| formula | space group | case | theory | work function φ [eV] | experiment |
|---|---|---|---|---|---|
| Hf2ZrPtAu2Al3 | Amm2, no. 38 | (0 1 0) surface, top layer Au, then Hf | r2SCAN meta-GGA | 4.45 | - |
| HgCd4O5 | I4/m, no. 87 | (1 0 0) surface, top layer half a plane of HgO, then CdO | r2SCAN meta-GGA | 4.90 | - |
| LaNiC2 | Amm2, no. 38 | (1 1 1) surface, top layer C, then C and La | r2SCAN meta-GGA | 2.70 | - |
| PdPtAgZn | P4mm | (001) surface, ending in Ag over Pd | r2SCAN meta-GGA | 4.19 | - |
| Y5In3 | P63/mcm, no. 193 | (0001) surface, top layer Y3In3, then 2 Y | r2SCAN meta-GGA | 3.66 | - |
| YFe2Si2 | I4/mmm, no. 139 | (1 0 1) surface, top layer Y, then Fe | r2SCAN meta-GGA | 2.51 | - |
| β-Sn | I41/amd, no. 141 | (1 1 0) surface, top layer half a plane of Sn, then Sn | r2SCAN meta-GGA | 4.16 | Sn (β (white), I41/amd): work function 4.42 eV (photoelectric) |
| Sc5Rh2In4 | Pbam, no. 55 | (1 1 0) surface, top layer In, then In and In | r2SCAN meta-GGA | 4.27 | - |
| NiPt8 | I4/mmm, no. 139 | (1 0 0) surface, top layer half a plane of NiPt2, then 3 Pt | r2SCAN meta-GGA | 5.21 | - |
| CaCu5-type SrPt5 | - | (0001) surface, top layer 3 Pt, then SrPt2 | r2SCAN meta-GGA | 5.57 | - |
| ErP | Fm-3m | (111) surface, ending in half a plane of Er over P | r2SCAN meta-GGA | 1.91 | - |
| Hf4NbC4 | I4/m | (110) surface, ending in Nb over HfC | r2SCAN meta-GGA | 2.82 | - |
| VOs | Pm-3m, no. 221 | (1 1 1) surface, top layer Os, then V | r2SCAN meta-GGA | 4.76 | - |
| C15 LaMg2 | - | (1 0 0) surface, top layer La, then 2 Mg | r2SCAN meta-GGA | 2.86 | - |
| kappa-phase Zr9Mo4B | - | (10-10) surface, top layer 2 Zr, then B | r2SCAN meta-GGA | 3.45 | - |
| A15 Mo3Pt | - | (1 1 0) surface, top layer half a plane of Mo, then Mo and Pt | r2SCAN meta-GGA | 4.21 | - |